r²SCAN gives ScSe2 (C2/m) an electron-phonon coupling λ with 0.05 electrons per atom in r2SCAN of 0.25, a logarithmic mean energy of the phonons that couple with 0.05 electrons per atom in r2SCAN of 18.4 meV, a superconducting temperature by anisotropic theory with 0.05 electrons per atom in r2SCAN of 0.0 K and a superconducting temperature with 0.05 electrons per atom in r2SCAN of 0.0 K.
r²SCAN predicts that rhombohedral BiScTe3 (R3m, rhombohedral) has an electron-phonon coupling λ with 0.05 electrons per atom in r2SCAN of 0.23, a logarithmic mean energy of the phonons that couple with 0.05 electrons per atom in r2SCAN of 9.6 meV, a superconducting temperature by anisotropic theory with 0.05 electrons per atom in r2SCAN of 0.0 K and a superconducting temperature with 0.05 electrons per atom in r2SCAN of 0.0 K.